DFT results

Task: estimate the DFT (PBEsol) result for the (100) surface of SrLaNiO4 in I4mm (7.6 Å film).
Answer: density of electronic states g(E) within roughly 0.2 eV on either side of the Fermi level 0.319 states/eV per atom, electron spin polarization in an energy window around E_F -58.77 % and largest local spin magnetic moment μ_spin 0.508 μ_B

Q: What does SOGGA give for Nb2Ta2CN3 in P-3m1?
A: The bulk modulus B is 330 GPa.

Q: What does r2SCAN meta-GGA give for the point defect Sn_Co in Co3Si in P63/mmc (1 in 18)?
A: The density of electronic states g(E) within roughly 0.4 eV on either side of the Fermi level is 1.051 states/eV per atom.

Task: estimate the DFT (PBEsol) result for a (0 1 0) slab of WTi2ZrN2 in Amm2 (3.5 Å film).
Answer: surface formation energy 2.4 J/m^2